DFT results

Compound  Symmetry  Case  Theory  Remark  Result
regular Si-Si bond with 2 added F atoms near the SiO$_2$/Si$_{0.75}$Ge$_{0.25}$(001) interface, Si$_{0.75}$Ge$_{0.25}$ strained to Si  -  1.6 Å from interface 1 on the Si$_{0.75}$Ge$_{0.25}$ side  HISS  one site in one model; shallow levels aren't counted; its depth differs with its charge  charge state with the lowest formation energy at every Fermi level in the Si$_{0.75}$Ge$_{0.25}$ gap 0.00 e
CNH(a) → CN(a) + H(a) on the Al-terminated (100) face of NiAl  -  -  RPBE//rev-vdW-DF2  not checked against measurements  ΔE$_{rxn}$ (species adsorbed separately) 0.13 eV
diamond cubic Si  Fd$\bar{3}$m  F$_{\mathrm{i}}$–Se$_{\mathrm{Si}}$, charge 0, spin 1/2, about Cs symmetry, nucleus: F with 1 Si at 1.62 Å, part of the defect, 3.13 Å from the atom with the most spin  PBEsol on HSE06 geometries  probably depends on the cell's size; sensitive to the k-mesh  site spin magnetisation (Voronoi-cell integration) 0.015 electrons
V_O–S complex near the a-HfO$_2$/a-In$_2$O$_3$ interface  -  2.4 Å deep in a-In$_2$O$_3$, measured from interface 1  DFT (r2SCAN)  one site in one model; shallow levels aren't counted; the passivant doesn't stay bonded at the defect; a nearby site is lower; a lower state of another sort isn't counted; includes a wider rearrangement of the stack; a more oxidized form may be more stable  lowest-formation-energy charge state across the whole amorphous In$_2$O$_3$ band gap 6 e
Si–O bond-breaking reaction of the HF$_2$⁻ anion with the gallium silicate cluster SiF$_3$-OGa(OH)$_2$(H$_2$O) in water  -  associative attack at 1 molar etchant, with 3 more water molecules included explicitly  ωB97M-V/C-PCM//B3LYP-D4  this method missed its lab check; includes the metal's uptake of water; the metal may hold too few waters; forms with a further bridge, which can be much lower, were left out  complexation free energy at 25 °C (reactant complex minus separated reactants) -19.4 kJ/mol; G(TS1) − G(separated reactants) for Si–F bond formation with H transfer at 25 °C 0.1 kJ/mol; Gibbs energy change from the separated reactants to the first intermediate (adduct) at 25 °C -39.5 kJ/mol; ΔG(separated reactants → adduct Int2) at 25 °C -37.6 kJ/mol; free energy of the third transition state (Si–F bond forming, hydrogen transfer) with respect to the isolated reactants at 25 °C -24.6 kJ/mol; ΔG(separated reactants → adduct IM3) at 25 °C -70.4 kJ/mol
(110) surface of CuCl  -  ligand transfer Cl* + HI → I* + HCl, which hands I to a top Cu atom (originally bonded to 3 Cl), lateral cell area of 1.60 nm²  transition-state theory on RPBE//r²SCAN+rVV10  r2SCAN+rVV10 missed its lab check on barriers; a lower path may exist; the whole slab distorted, so it may not be the real surface  log10 of the rate of passing over the activation barrier in s⁻¹ per available site, gas reactant at 1 Torr, 150 °C -2.7; log10 of the rate of passing over the activation barrier in s⁻¹ per available site, gas reactant at 1 Torr, 250 °C -1.9; log10 of the rate of passing over the activation barrier in s⁻¹ per available site, gas reactant at 1 Torr, 350 °C -1.3
a-InGaO (In:Ga = 1:5)  -  O atom (neighbours Ga at 1.85 Å (which has 4 O), Ga at 1.87 Å (5 O), Ga at 1.93 Å (5 O)), quenched structure 3, no defects, broadening of 1 eV, energy axis shifted so the ZnO peak matches experiment  r²SCAN with a full core hole  such values missed their lab check; a learned potential made the glass  O K-edge onset energy (σ = 0.25 Mb) 533.06 eV; center of mass of the O K-edge XAS spectrum between 528 and 548 eV 538.87 eV; energy of the 1st of 2 peaks in the oxygen K-edge X-ray absorption spectrum 534.4 eV; energy of the 2nd of 2 peaks in the O K-edge XANES 537.6 eV
theta-Al$_2$O$_3$  C2/m  Va$_{\mathrm{Al}}$ center, aluminum site having 4 oxygen neighbours, mean distance 1.77 Å, excess of spin-up over spin-down worth 2 μB at charge -1 and 1 μB at charge -2, charge -2 relaxed to a metastable form  DFT (r2SCAN)  -  mass-weighted atomic displacement between the relaxed -1 and -2 charge states 1.06 amu^½ Å; ΔR$_{max}$ between charge states -1 and -2 0.07 angstrom
gaseous LaCp2H  -  name: bis(cyclopentadienyl)hydridolanthanum  ωB97M-V without VV10//ωB97X-D3(BJ)  -  μ 3.77 D
cyclo[CCHCH2CHCCHCH2CH] adsorbed on Pt(111)  -  -  r²SCAN+rVV10//rev-vdW-DF2  the same calculation in rev-vdW-DF2 missed its lab check  formation energy w.r.t. CH$_4$(g) + H$_2$(g) 7.86 eV
diffusion of the pair of substitutional Al and a vacancy on Ta sites along the (11-21) twin boundary in WC-type TaN  -  -  RPBE  not checked against measurements  migration activation energy E$_a$,m parallel to [1$\bar{1}$00] 2.84 eV; migration activation energy E$_a$,m parallel to [11$\bar{2}$$\bar{6}$] 2.84 eV
one Sc atom on a free-standing graphene membrane with a F-terminated nanopore made by removing one six-membered ring, with 6 rim atoms bearing one F each  -  -  RPBE on r²SCAN+rVV10 geometries  the same calculation in r2SCAN+rVV10 missed its lab check  transition-state energy for penetration relative to the free atom -1.34 eV; transition-state energy for passing through the sheet, relative to an adatom on the pristine sheet -0.48 eV